Calculated properties

a mean-field microkinetic model on optB88-vdW//rev-vdW-DF2 (worse than guessing on published processes) gives plasma-free ALD of Rh metal on Rh(211) with [RhCl(CO)2]2 and NH3 (doses: 10 Pa for 2 s then 100 Pa for 10 s, with 5 s purges) (remark: this model missed its lab check; every site acts as a step edge in the model; the model has no sink for the precursor's carbon, so any that stays limits growth; unlimited, CVD-like growth from an endless supply of gas) a net GPC (Rh, 300 °C) of 170 atoms/nm² and a net GPC (Rh, 400 °C) of 5800 atoms/nm². a mean-field microkinetic model on rev-vdW-DF2 (worse than guessing on published processes) predicts that thermal atomic layer deposition of RhSi from cyclopentadienylbis(ethylene)rhodium(I) and then SiH4 on the silicon-terminated RhSi(011) surface (MnP structure, b < a < c) (doses: 10 Pa for 2 s then 100 Pa for 10 s, with 5 s purges) (remark: this model missed its lab check; the model has no sink for the precursor's carbon, so any that stays limits growth; self-limited growth, with solid SiC favoured) has a net GPC (Rh, 300 °C) of 1.5 atoms/nm² and a net GPC (Si, 300 °C) of 2.0 atoms/nm².